DFT results

We ran r²SCAN on a free-standing 2.2 nm thick (111) film of Rh in Fm-3m (10 atomic layers) (remark: this method missed its lab check on elements' work functions; magnetic here, unlike the bulk, perhaps spuriously) and found that its work function Φ is 5.11 eV.
We ran r2SCAN+rVV10 on a rearranged form of bare C54-TiSi2(001), after adsorbing 11.5 Cl per nm² (surface area of 1.57 nm² per cell) (remark: a rebuilt layer, which a real surface needn't reach) and found that its Φ is 5.41 eV and its work-function difference, modified minus unmodified surface is 0.90 eV.
When a free-standing 0.55 nm diameter [001] nanowire of TiSi in Pnma (8 atoms per repeat, as Ti4Si4) is calculated with RPBE on rescaled r2SCAN geometries (remark: this method missed its lab check on elements' work functions), the work function Φ is 3.93 eV.
We ran r2SCAN+rVV10 on an inhibitor layer of butylamine (bound by BuNH2 → C4H10N* + ½ H2) on clean TiN(100) (inhibitor coverage 0.6 nm⁻² (molecules), 1.78 nm² cell) and found that its Φ is 2.78 eV.
When a free-standing 1.1 nm thick (100) film of Mo in Im-3m (7-atomic-layer slab, ordered Cl adsorption on the top side at a coverage of 10.1 × 10¹⁴ atoms/cm²) is calculated with PBEsol on rescaled r2SCAN geometries (remark: this method missed its lab check on elements' work functions), the (Φ_top + Φ_bottom)/2 is 4.43 eV.
When iodine adatom layer on the silicon-terminated CoSi2(111) surface (in-plane cell area 1.12 nm²) is calculated with rev-vdW-DF2, the WF at 6.3 per nm² is 4.33 eV, the average net Bader charge on each adsorbate at 6.3 nm^-2 is -0.28 e, the WF at 7.2 per nm² is 4.23 eV, the average net Bader charge on each adsorbate at 7.2 nm^-2 is -0.29 e, the WF at 8.1 per nm² is 4.40 eV and the average net Bader charge on each adsorbate at 8.1 nm^-2 is -0.30 e.
We ran r2SCAN+rVV10 on one Al atom on free-standing graphene with a six-atom hole (one ring) whose 6 rim atoms are replaced by N (where it lands, in a periodic sheet of 66 atoms) and found that its work function of the atom-bearing side is 4.17 eV.
We ran r²SCAN on a free-standing 3.08 nm thick (100) film of Ag in Fm-3m (15 atomic layers) (remark: this method missed its lab check on elements' work functions) and found that its work function Φ is 4.20 eV.
We ran PBEsol on rescaled r2SCAN geometries on a free-standing 0.67 nm thick (010) film of NiSi in Pnma (4 atomic layers, with 3.5 F atoms/nm² adsorbed in an ordered layer on the top face) (remark: this method missed its lab check on elements' work functions) and found that its (Φ_top + Φ_bottom)/2 is 5.07 eV.
We ran r2SCAN+rVV10 on Rh lattice-matched in-plane to an Pt(110) substrate (film thickness 1 ML) (remark: the slab's magnetism may be an artefact) and found that its Φ is 4.54 eV, its d_min between first-ML atoms and substrate Pt is 2.63 Å, its Bader charge per atom in the first layer is 0.20 e, its magnitude of the Hirshfeld spin moment per top-layer atom is 1.45 μB and its top-layer d-band center, εd − EF is -1.87 eV.
We ran rev-vdW-DF2 on an adlayer of acac on Ru(0001) (1.02 nm² cell, acac: acetylacetonate) and found that its WF at 1.0 per nm² is 4.53 eV, its average net Bader charge on each adsorbate at 1.0 nm^-2 is -1.05 e, its WF at 2.0 per nm² is 3.73 eV, its average net Bader charge on each adsorbate at 2.0 nm^-2 is -0.80 e, its WF at 2.9 per nm² is 3.10 eV and its average net Bader charge on each adsorbate at 2.9 nm^-2 is -0.77 e.
We ran r2SCAN+rVV10 on pseudomorphic Ag on Pd(100) (1 monolayer) (remark: the program warned about an electronic state; the slab's magnetism may be an artefact) and found that its Φ is 4.48 eV, its d_min between first-ML atoms and substrate Pd is 2.81 Å, its Bader charge per atom in the first layer is 0.06 e, its magnitude of the Hirshfeld spin moment per top-layer atom is 0.00 μB and its top-layer d-band center, εd − EF is -4.01 eV.
When one Ru atom on defect-free freestanding single-layer 1H-TaS2 (relaxed adsorbed position, 48 atoms per periodic cell of the sheet) is calculated with rev-vdW-DF2, the work function of the atom-bearing side is 5.80 eV.
We ran RPBE on rescaled r2SCAN geometries on a free-standing 0.41 nm thick (11-20) film of Os in P63/mmc (3 atomic layers) (remark: this method missed its lab check on elements' work functions) and found that its work function Φ is 4.60 eV.
We ran rev-vdW-DF2//r2SCAN+rVV10 on S-adsorbed Ir(111) (θ = 1.3 S/nm², initially adsorbate-free surface) (surface area of 0.76 nm² per cell) (remark: r2SCAN+rVV10 missed its lab check on level shifts) and found that its Φ is 5.57 eV and its work-function difference, modified minus unmodified surface is -0.20 eV.
When epitaxial Ta lattice-matched in-plane to TiN(111), with a full layer of O at the positions of the next N atoms (θ = 3 ML) is calculated with r2SCAN+rVV10 (remark: an idealized termination), the Φ is 5.02 eV, the d_min between first-ML atoms and substrate O is 2.26 Å, the Bader charge per atom in the first layer is 0.56 e, the magnitude of the Hirshfeld spin moment per top-layer atom is 0.23 μB and the top-layer d-band center, εd − EF is 1.25 eV.
When an adlayer of ScCp on Sc/Si-terminated ScSi(010) (axes c < a < b) (in-plane cell area 1.6 nm²) is calculated with rev-vdW-DF2 (remark: the program warned about an electronic state), the WF at 5.0 per nm² is 2.83 eV and the average net Bader charge on each adsorbate at 5.0 nm^-2 is -0.05 e.
When CO adlayer on Si-terminated NbSi2(10-12) (in-plane cell area 1.53 nm²) is calculated with rev-vdW-DF2, the WF at 0.7 per nm² is 5.03 eV, the average net Bader charge on each adsorbate at 0.7 nm^-2 is -0.37 e, the WF at 2.0 per nm² is 5.17 eV, the average net Bader charge on each adsorbate at 2.0 nm^-2 is -0.37 e, the WF at 3.9 per nm² is 5.33 eV and the average net Bader charge on each adsorbate at 3.9 nm^-2 is -0.69 e.
We ran rev-vdW-DF2 on an adlayer of CO on Al/Rh-terminated RhAl(110) (1.01 nm² cell) and found that its WF at 7.9 per nm² is 5.32 eV, its average net Bader charge on each adsorbate at 7.9 nm^-2 is -0.19 e, its WF at 9.9 per nm² is 5.38 eV, its average net Bader charge on each adsorbate at 9.9 nm^-2 is -0.23 e, its WF at 11.9 per nm² is 5.45 eV and its average net Bader charge on each adsorbate at 11.9 nm^-2 is -0.26 e.
When pseudomorphic W on a WSe2 monolayer (θ = 2 ML) is calculated with r2SCAN+rVV10, the Φ is 3.87 eV, the d_min between first-ML atoms and substrate Se is 2.69 Å, the Bader charge per atom in the first layer is 0.18 e, the magnitude of the Hirshfeld spin moment per top-layer atom is 0.00 μB and the top-layer d-band center, εd − EF is 0.23 eV.
We ran r2SCAN on rescaled PBEsol geometries on a free-standing 1.48 nm diameter [100] nanowire of Pt in Fm-3m (periodic cell containing 45 atoms) (remark: this method missed its lab check on elements' work functions) and found that its work function Φ is 5.27 eV.
When an adlayer of NiCp on Ni-terminated δ-Ni2Si(100) (axes b < a < c) (in-plane cell area 1.57 nm²) is calculated with rev-vdW-DF2 (remark: lies above a mixture of thinner and denser layers in rev-vdW-DF2), the WF at 1.9 per nm² is 3.99 eV, the average net Bader charge on each adsorbate at 1.9 nm^-2 is -0.20 e, the WF at 5.1 per nm² is 4.56 eV and the average net Bader charge on each adsorbate at 5.1 nm^-2 is -0.19 e.
We ran rev-vdW-DF2 on atomic Si adlayer on W(110) (in-plane cell area 1.14 nm²) and found that its WF at 10.5 per nm² is 5.20 eV, its average net Bader charge on each adsorbate at 10.5 nm^-2 is -0.13 e, its WF at 14.1 per nm² is 5.25 eV, its average net Bader charge on each adsorbate at 14.1 nm^-2 is -0.09 e, its WF at 16.7 per nm² is 4.86 eV and its average net Bader charge on each adsorbate at 16.7 nm^-2 is -0.10 e.
When a free-standing 0.2 nm thick (110) film of NiAl in Pm-3m (1 atomic layer) is calculated with RPBE on rescaled r2SCAN geometries (remark: this method missed its lab check on elements' work functions), the work function Φ is 4.59 eV.
When initially clean RuAl(110) after adsorption of 4.0 F atoms per nm² (surface area of 1.00 nm² per cell) is calculated with rev-vdW-DF2//r2SCAN+rVV10 (remark: a rebuilt layer, which a real surface needn't reach; r2SCAN+rVV10 missed its lab check on level shifts; r2SCAN+rVV10's magnetism here may be an artefact), the Φ is 5.30 eV and the work-function difference, modified minus unmodified surface is 0.37 eV.
When a free-standing 0.45 nm diameter [100] nanowire of TiAl in P4/mmm (indices of the four-atom cell, 4 atoms per repeat, as Al2Ti2) is calculated with RPBE on rescaled r2SCAN geometries (remark: this method missed its lab check on elements' work functions), the work function Φ is 3.58 eV.
When NH2 overlayer on CoSi(100) with both Co and Si exposed (in-plane cell area 1.17 nm²) is calculated with rev-vdW-DF2, the WF at 0.9 per nm² is 4.36 eV, the average net Bader charge on each adsorbate at 0.9 nm^-2 is -0.65 e, the WF at 3.4 per nm² is 3.37 eV, the average net Bader charge on each adsorbate at 3.4 nm^-2 is -0.68 e, the WF at 5.1 per nm² is 2.93 eV and the average net Bader charge on each adsorbate at 5.1 nm^-2 is -0.69 e.
We ran rev-vdW-DF2 on an adlayer of atomic F on Si-terminated hexagonal MoSi2(10-11) (1.07 nm² cell) (remark: the surface itself rearranges; lies above a mixture of thinner and denser layers in rev-vdW-DF2) and found that its WF at 5.6 per nm² is 6.11 eV and its average net Bader charge on each adsorbate at 5.6 nm^-2 is -0.85 e.
We ran r2SCAN+rVV10 on Ti lattice-matched in-plane to an Mo(110) substrate (θ = 2 ML) and found that its Φ is 4.24 eV, its d_min between first-ML atoms and substrate Mo is 2.77 Å, its magnitude of the Hirshfeld spin moment per top-layer atom is 1.33 μB and its top-layer d-band center, εd − EF is 1.41 eV.
When an adlayer of atomic P on Si-terminated IrSi(011) (axes b < a < c) (in-plane cell area 1.57 nm²) is calculated with rev-vdW-DF2, the WF at 0.6 per nm² is 4.96 eV, the average net Bader charge on each adsorbate at 0.6 nm^-2 is -0.55 e, the WF at 5.1 per nm² is 5.11 eV, the average net Bader charge on each adsorbate at 5.1 nm^-2 is -0.15 e, the WF at 7.6 per nm² is 5.09 eV and the average net Bader charge on each adsorbate at 7.6 nm^-2 is -0.12 e.
We ran r2SCAN+rVV10 on pseudomorphic V on a WS2 monolayer (film thickness 1 ML) and found that its Φ is 3.90 eV, its d_min between first-ML atoms and substrate S is 2.30 Å, its Bader charge per atom in the first layer is 0.72 e, its magnitude of the Hirshfeld spin moment per top-layer atom is 2.26 μB and its top-layer d-band center, εd − EF is 0.33 eV.
When F-adsorbed Al(100) (θ = 9.4 F/nm², initially adsorbate-free surface) (surface area of 1.27 nm² per cell) is calculated with RPBE//r2SCAN+rVV10 (remark: a rebuilt layer, which a real surface needn't reach; r2SCAN+rVV10 missed its lab check on level shifts), the Φ is 5.42 eV and the work-function difference, modified minus unmodified surface is 1.19 eV.